{"compound": "Sc6InN7", "space_group": "I4/mmm", "method": "r²SCAN", "formation energy [eV per atom]": -1.86}
{"compound": "intermetallic TaMoAu₂", "space_group": "Cmmm, orthorhombic", "method": "r2SCAN+SOC", "remark": "doubtful: it includes the strain energy of another functional's geometry", "formation energy [eV per atom]": 0.09}
{"compound": "intermetallic Hf₂PdAg", "space_group": "P4/mmm, tetragonal", "method": "r²SCAN", "formation energy [eV per atom]": -0.25}
{"compound": "Na₃NbS₂Se₂", "space_group": "Fmm2, orthorhombic", "method": "RPA@r2SCAN", "formation energy [eV per atom]": -1.22}